Calculated properties

r2SCAN + SOC run on NaSr₃RuO₆ (R3̄c) finished: orbital moments (spins along c, Ru) = -0.011 μB, orbital moments (spins along a, Ru) = -0.010 μB
r2SCAN+U run on Mg₂CrWO₆ (P1) finished: rms displacement at 298 K (Mg, a) = 0.069 Å, rms displacement at 298 K (Mg, b) = 0.069 Å, rms displacement at 298 K (Mg, c) = 0.073 Å, rms displacement at 298 K (Cr, a) = 0.054 Å, rms displacement at 298 K (Cr, b) = 0.054 Å, rms displacement at 298 K (Cr, c) = 0.055 Å
r2SCAN with HSE06 band edges run on orthorhombic Y₂TiO₅ (Pnma), Ti_{Y}, site 4c at 0.14 0.25 0.56 finished: transition level above valence band (0/-1) = 4.54 eV, transition level below conduction band (0/-1) = 0.65 eV
G₀W₀@HSE06 run on Pb₂V₂O₅(SeO₃)₂ (P1̄), on the r2SCAN structure finished: calculated least direct gap = 4.34 eV
r²SCAN run on Sc6ZnBi2 (P-62m) finished: Curie temperature = 580 K, spin wave stiffness = 475 meV Å², exchange stiffness = 5.4 pJ/m
r2SCAN + SOC run on CmCoH6 (R-3m) finished: magnetic anisotropy constant = 2.51 MJ/m³, magnetic anisotropy energy = 0.97 meV per magnetic atom
r2SCAN + SOC run on La2ZrCo9 (R-3m) finished: magnetic anisotropy constant = 1.61 MJ/m³, magnetic anisotropy energy = 0.20 meV per magnetic atom, magnetic anisotropy field = 5.4 T, magnetic hardness parameter = 1.90, bound on the energy product = 112 kJ/m³
HSE06 + SOC run on Sr₂Ca₂Bi₂S (I4/mmm), hole transport finished: highest power factor over relaxation time (600 K) = 11 ×10¹⁰ W/(m K² s), highest power factor over relaxation time (900 K) = 19 ×10¹⁰ W/(m K² s)
r²SCAN run on Ca₂IrCu₃Sn₄ (P4̄m2) finished: field gradient Vzz (Ir) = -6.30 ×10²¹ V/m², field gradient's asymmetry (Ir) = 0.00
r²SCAN run on CaBi2PdO6 (R3) finished: rms displacement at 298 K (Ca, c) = 0.083 Å, rms displacement at 298 K (Ca, perpendicular to c) = 0.084 Å, rms displacement at 298 K (Bi, c) = 0.084 Å, rms displacement at 298 K (Bi, perpendicular to c) = 0.091 Å, rms displacement at 298 K (Pd, c) = 0.070 Å, rms displacement at 298 K (Pd, perpendicular to c) = 0.067 Å
r2SCAN + SOC run on Sr₅As₄ (Cmce) (remark: The undoped crystal's own electrons and holes change the coefficient by 10 μV/K or more up to 10¹⁸ per cm³ at 600 K and up to 10¹⁹ at 900 K, and the second set's often at heavier doping and lower temperature too. Those values hang on the gap, and on giving electrons and holes the same relaxation time. r2SCAN usually makes a gap too narrow. HSE06 gives these bands a gap of 1.03 eV) finished: undoped Seebeck coefficient with scattering by density of states (300 K) = 706 μV/K
r2SCAN+rVV10 run on Ag₂BeSiTe₄ (I4̄), neutral v_{Si}, Si-rich (remark: ends as Be on Si's site, 4.2 Å from a vacancy of Be) finished: formation energy = 1.9 eV
r2SCAN+rVV10 run on Ag₂HgSnTe₂S₂ (C2) finished: field gradient Vzz (Hg) = 13.2 ×10²¹ V/m², field gradient's asymmetry (Hg) = 0.83, quadrupole coupling size (Hg) = 124 MHz, highest NQR line (Hg) = 68.5 MHz
r2SCAN with HSE06 band edges run on InGa₂N₃ (Cmc2₁), Nᵢ (remark: further charges may be stable) finished: transition level above valence band (+3/+2) = 0.11 eV, transition level above valence band (+2/+1) = 0.48 eV
r²SCAN run on Ti₃Ir₂Ga₃ (P6̄2m), Mössbauer signal from 193Ir nuclei finished: quadrupole splitting (Ir) = 1.52 mm/s, field gradient Vzz (Ir) = 9.87 ×10²¹ V/m², field gradient's asymmetry (Ir) = 0.00
r2SCAN+rVV10 run on Cs₆I₅ (C2/m) finished: volume = 61 Å³/atom
r²SCAN run on K₄IrO₅ (I4), Mössbauer signal from 193Ir nuclei finished: quadrupole splitting (Ir) = 9.36 mm/s, field gradient Vzz (Ir) = 60.7 ×10²¹ V/m², field gradient's asymmetry (Ir) = 0.00
r²SCAN run on Li₂CN₂ (I4/mmm), at 600 K finished: frequency below which heat is carried (90%) = 281 cm-1
r2SCAN+rVV10 with HSE06 band edges run on P21/c Ag2SiS3(001) on F-43m InSb(100) (remark: this method missed its lab check) finished: conduction offset (film less substrate) = 0.74 eV
r²SCAN run on Tm₃AuO₆ (P1̄), Mössbauer signal from 197Au nuclei finished: quadrupole splitting (Au) = 1.33 mm/s, field gradient Vzz (Au) = 11.9 ×10²¹ V/m², field gradient's asymmetry (Au) = 0.60
r2SCAN + SOC run on ZrMn₂Al₅ (I4/mmm) finished: orbital moments (spins along c, Mn) = 0.019 μB, orbital moments (spins along a, Mn) = 0.020 μB
r²SCAN run on CaLaFeWO₆ (P1) finished: Curie Weiss temperature = -114 K
r²SCAN run on Ti₃AuZn₂ (P4/mmm) finished: field gradient Vzz (Au) = -17.4 ×10²¹ V/m², field gradient's asymmetry (Au) = 0.00, quadrupole coupling size (Au) = 230 MHz, highest NQR line (Au) = 115 MHz
r²SCAN run on Cu6AuAl2 (P-1) finished: field gradient Vzz (Au) = 8.08 ×10²¹ V/m², field gradient's asymmetry (Au) = 0.89, quadrupole coupling size (Au) = 107 MHz, highest NQR line (Au) = 60.2 MHz
r²SCAN run on CaVOS2 (C2/m) finished: log moment slope with log volume = 0.89
r2SCAN + SOC run on Ni₆CuZn₂ (C2/m) finished: magnetic anisotropy constant = 0.32 MJ/m³, magnetic anisotropy energy = 0.049 meV per magnetic atom, magnetic anisotropy field = 3.6 T, magnetic hardness parameter = 2.83, bound on the energy product = 10 kJ/m³
r2SCAN+rVV10 with HSE06 band edges run on RhSF (P3m1), interstitial F, in the growth that favours it most finished: formation energy with Fermi level at valence band top (charge +1) = 0.15 eV
r²SCAN run on interstitial Cl at the type-B NiSi₂(111)/Si(111) interface, 1.95×10¹⁴ per cm² (remark: another sort of site lies lower; an idealized interface; this method failed its lab check) finished: energy relative to the main interface site (as an interstitial, in the interior of Si) = 0.93 eV, energy relative to the main interface site (as an interstitial, in the interface) = 0.00 eV, energy relative to the main interface site (in place of Si, in the first atomic layer of NiSi2) = -0.26 eV, energy relative to the main interface site (as an interstitial, in the interior of NiSi2) = 3.71 eV, energy relative to the main interface site (in place of Si, in the interior of NiSi2) = 1.44 eV
r2SCAN with HSE06 band edges run on MnP4 (Cc), O on P's site, site 4a at 0.2 0.25 0.44, in the growth that favours it most finished: formation energy with Fermi level at valence band top (charge +1) = 1.91 eV, formation energy with Fermi level at valence band top (charge 0) = 2.74 eV
HSE06 + SOC run on α-GeSe (Pnma) finished: undoped Seebeck coefficient (600 K) = -635 μV/K
r2SCAN + SOC run on CuAuAl₂O₄ (P6̄m2) (remark: The undoped crystal's own electrons and holes change the coefficient by 10 μV/K or more up to 10¹⁸ per cm³ at 900 K, and the second set's often at heavier doping and lower temperature too. Those values hang on the gap, and on giving electrons and holes the same relaxation time. r2SCAN usually makes a gap too narrow. HSE06 gives these bands a gap of 2.11 eV) finished: undoped carriers of each sign (600 K) = 6.1e+14 per cm³
HSE06 + SOC run on CuCoPtS4 (Imma), electrons finished: Seebeck coefficient at 300 K (doping 1e+18 per cm³) = -518 μV/K, Seebeck coefficient at 300 K (doping 1e+19 per cm³) = -323 μV/K, Seebeck coefficient at 300 K (doping 1e+20 per cm³) = -151 μV/K, Seebeck coefficient at 300 K (doping 1e+21 per cm³) = -51 μV/K